Calculated properties

We ran r2SCAN on monoclinic IrBa3C4 [C2/m, #12] and found that its bulk modulus B is 48 GPa.